{"formula": "Ir2Sc2O7", "sg": "Fd-3m, cubic", "case": "chromium on the iridium site (CrIr), substitution level 1/8", "xc": "r2SCAN", "DOS within ~0.4 eV of E_F [states/eV per atom]": 0.307, "spin polarization near the Fermi level [%]": -44.66, "net spin magnetisation per cell [Bohr magnetons]": 2.885, "highest spin magnetic moment among all atomic sites [Bohr magnetons]": 2.359}
{"formula": "Co2ZrY", "sg": "P4/mmm, tetragonal", "xc": "EV93", "DOS within ~0.4 eV of E_F [states/eV per atom]": 0.549, "spin polarization near the Fermi level [%]": 29.51, "highest spin magnetic moment among all atomic sites [Bohr magnetons]": 1.133}
{"formula": "AlTi", "sg": "Pmma, orthorhombic", "xc": "HSE06", "DOS within ~0.4 eV of E_F [states/eV per atom]": 0.702}
{"formula": "AgCeAs2", "sg": "P4/nmm, tetragonal", "case": "neutral silver-on-arsenic antisite (AgAs) (next to 4 Ag and 4 Ce), 32-atom supercell", "xc": "PBEsol", "DOS within ~0.4 eV of E_F [states/eV per atom]": 2.132, "spin polarization near the Fermi level [%]": 41.05, "highest spin magnetic moment among all atomic sites [Bohr magnetons]": 0.510}
{"formula": "ZrCo2Si2", "sg": "I4/mmm, tetragonal", "xc": "vdW-DF3-opt1", "DOS within ~0.4 eV of E_F [states/eV per atom]": 0.562}
{"formula": "CrWMo2Ta2N6", "sg": "Cm, monoclinic", "xc": "rSCAN", "DOS within ~0.4 eV of E_F [states/eV per atom]": 0.393}
{"formula": "NbMnPt14", "sg": "P4/mmm", "case": "Pd substituting for Pt (site 1 of 5), 1 in 28", "xc": "optPBE-vdW", "DOS within ~0.4 eV of E_F [states/eV per atom]": 1.020, "spin polarization near the Fermi level [%]": 8.80, "net spin magnetisation per cell [Bohr magnetons]": 8.373, "highest spin magnetic moment among all atomic sites [Bohr magnetons]": 3.639}
{"formula": "IrTaSr", "sg": "P4/nmm, tetragonal", "case": "neutral strontium-on-tantalum antisite (SrTa), 24-atom supercell", "xc": "r2SCAN", "DOS within ~0.4 eV of E_F [states/eV per atom]": 0.773}